Computed values

a-ZrO₂/a-SiO₂ stack, Zr atom (bonded to 7 O at 2.00 to 2.57 Å; 4.2 Å from the defect's centre; 2.9 Å into the amorphous ZrO2 from the interface) at interstitial H (charge -1; 3.1 Å into the amorphous ZrO2 from the interface) in a stack
functional: PBEsol ΔSCF on HSE06 geometries
remark: atoms' shifts narrowly missed their lab check; one small model of the interface
Zr 3d BE shift (reference: mean peak position inside the amorphous ZrO₂, defect absent): -0.29 eV
Zr 3d core-level shift in the initial-state approximation, relative to the average for atoms inside the amorphous ZrO₂ in the absence of the defect: -0.34 eV
total minus initial-state Zr 3d BE shift, both measured from the mean line inside the amorphous ZrO₂ with the defect absent: 0.05 eV

orthorhombic Hf0.5Zr0.5O2(100) on amorphous SiO2, Zr atom (bonded to 6 O at 2.07 to 2.59 Å; 2.0 Å from the defect's centre; 6.1 Å into the orthorhombic Hf0.5Zr0.5O2 from the interface) at an O vacancy (charge -2; 4.5 Å into the orthorhombic Hf0.5Zr0.5O2 from the interface) in a stack
functional: PBEsol ΔSCF on HSE06 geometries
remark: atoms' shifts narrowly missed their lab check; one small model of the interface; the alloy is an ordered stand-in
ΔEB(Zr 3d) relative to the mean defect-free o-Hf₀.₅Zr₀.₅O₂ line: -1.93 eV
initial-state part of the Zr 3d shift relative to the mean line inside the orthorhombic Hf₀.₅Zr₀.₅O₂ without the defect: -1.02 eV
final-state contribution to the Zr 3d core-level shift relative to the average line inside defect-free orthorhombic Hf₀.₅Zr₀.₅O₂: -0.91 eV

wurtzite AlN, (V_Al + Zr_Al) complex, charge -2, atom: Zr with 5 N at 1.93 to 2.48 Å, part of the defect
functional: HSE06 ΔSCF on r2SCAN geometries
remark: such values missed their lab check, which had only other elements
Zr 3d BE shift referenced to the zirconium-on-aluminum defect with charge +1: -1.82 eV